Computed values

r2SCAN meta-GGA gives Mn3NiRh12 [P4/mmm] an average Bader volume per Mn atom of 9.8 Å³, an average Bader volume per Ni atom of 10.4 Å³ and an average Bader volume per Rh atom of 14.8 Å³.